First-principles data

1. adsorbed Al(N(CH$_3$)$_2$)Cl on Al$_3$Ti(110) with Al termination: r²SCAN+rVV10//rev-vdW-DF2 (remark: the same calculation in rev-vdW-DF2 missed its lab check) formation energy (against Al(s), CH4(g), NH3(g), HCl(g) and H2(g)) -1.26 eV
2. N_O in amorphous In-Zn oxide (In:Zn = 1:2), O site initially coordinated by four In (2.11, 2.13, 2.26, 2.32 Å), Fermi level at the CBM, chemical potentials from ½N$_2$ and ½O$_2$: DD-PBE0 (remark: a learned potential made the glass; not checked against measurements, and a related check on crystals missed; a single hole may be bound too weakly; one site in one model) formation energy (charge 0) 5.02 eV
3. the gas-phase reaction YF3 + NH3 → YF2(NH2) + HF: r²SCAN-D4//PBE0-D3(BJ) (remark: not checked against measurements) reaction enthalpy at 298 K 129.9 kJ/mol
4. Nb–N bond breaking by HF(aq) aided by H₃O⁺(aq) at an oxidized niobium nitride surface (cluster model: NbO(OH)₂-NHNbO(OH)₂), 3 further explicit waters, etchant at 1 mol/L, its parts already together, a path on which the metal first binds the new group: LC-ωPBE-D3(BJ)/SMD//B3LYP-D4 (remark: this method missed its lab check; includes the metal's uptake of water; the metal may hold too few waters; forms with a further bridge, which can be much lower, were left out) Gibbs energy of the reactant complex relative to the separated reactants (25 °C) -75.6 kJ/mol, Gibbs energy of the first transition state relative to the separated reactants (Nb-F forms and H transfer, 25 °C) -64.9 kJ/mol, Gibbs energy of the intermediate relative to the separated reactants (with the bond whole and a new group other than water on the metal, 25 °C) -124.2 kJ/mol, Gibbs energy of the second transition state relative to the separated reactants (Nb-N breaks, 25 °C) -79.4 kJ/mol, Gibbs energy of the product complex relative to the separated reactants (25 °C) -182.0 kJ/mol
5. Cu [Fm$\bar{3}$m], pair of substitutional Cl and F atoms on the Cu sublattice, 108-site supercell, 2.67 Å apart, on lattice sites 2.53 Å apart, sharing no host neighbours: DFT (r2SCAN) (remark: this method missed its lab check on indium's pairs in Cu and Ag) binding energy (positive if they attract) 0.825 eV
6. clean Si(001)-2×1, with one As atom just under the site, reaction AsH3(g) → AsH2* + H* (dissociative adsorption) at the two atoms of one dimer (bare Si and bare Si), 2.36 nm² cell: rev-vdW-DF2//r²SCAN+rVV10 (remark: not checked against measurements) adsorption energy before reaction (negative if bound) -0.83 eV, reaction energy (from the separated reactants to the product) -2.11 eV
7. a-GaZnO (Ga:Zn = 1:2), O atom (of a hydroxyl; neighbours Ga at 1.86 Å (which has 5 O), Zn at 2.17 Å (4 O), Zn at 2.28 Å (4 O); H at 0.993 Å; 0.99 Å from the defect) at interstitial H (charge -1; as a hydroxyl; nearest metals Ga at 2.4 Å, Zn at 2.5 Å, Zn at 2.5 Å, Zn at 2.6 Å and Zn at 3.0 Å): DFT (r2SCAN) (remark: such values missed their lab check; a learned potential made the glass; it may ionize in a larger cell; metals trap two of the electrons, and in HSE06 such forms are almost never as stable as charge +1) quadrupole coupling C_Q of ¹⁷O 6.16 MHz, field-gradient asymmetry η 0.67
8. cubic Sc$_2$O$_3$ [Ia$\bar{3}$], complex formed by fluorine substituting for oxygen and a hydrogen interstitial (F$_{O}$–H$_{i}$), charge 0, atom: Sc with 1 H at 1.97 Å, 5 O at 2.05 to 2.20 Å and 1 F at 2.47 Å, 2.0 Å from the defect: DFT (r2SCAN) Bader charge of Sc (ground state) 2.03 e, change in the Bader charge of Sc (from the perfect crystal) -0.04 e
9. amorphous Al$_2$O$_3$ with 7.2 OH groups/nm², C atom (in C6H19AlN3; bonded to 3 H and N; C-N 1.45 Å; one of 4 alike) of reacted Al(NMe2)3 (turned into C6H19AlN3 (with H from the slab, on Al and O)), at a coverage of 0.90/nm²: r²SCAN on r²SCAN+rVV10 geometries (remark: one small patch, and a learned potential made the glass; the surface is metastable, as it has a lower form; other products may be lower) Bader charge of C (ground state) 0.42 e, Bader charge of C (with the core hole, counting its charge) -0.76 e, adsorbate's gain of Bader electrons with the core hole (which overstates the charge transfer) 0.09, range of the initial-state C 1s shifts over the like atoms (highest less lowest) 0.36 eV
10. interstitial Ta in amorphous Ti$_{47}$N$_{33}$O$_{20}$, relaxed from the largest voids, site-averaged: RPBE on r²SCAN geometries (remark: not checked against measurements; a learned potential made the glass) solution energy (against bulk Ta) 1.00 eV
11. the gas-phase reaction W(NtBu)2(NMe2)2 → W(NtBu)2H(NMe2) + MeN=CH2: transition-state theory on ωB97M-V//PBE0-D3(BJ) (remark: not checked against measurements) log10 of the high-pressure rate constant in s⁻¹ (200 °C) -11.3, log10 of the high-pressure rate constant in s⁻¹ (300 °C) -7.1, log10 of the high-pressure rate constant in s⁻¹ (400 °C) -4.2
12. CaAg2Ge2 [I4/mmm], (101) top surface, current in that plane and perpendicular to [010], single crystal with fully diffuse surfaces: r²SCAN + a Boltzmann size-effect model (remark: not checked against measurements; its bulk resistivity comes from a calculation that missed its lab check) thin-film resistivity at 295 K (5 nm thick) 20.2 μΩ cm, thin-film resistivity at 295 K (10 nm thick) 14.9 μΩ cm, thin-film resistivity at 295 K (20 nm thick) 12.0 μΩ cm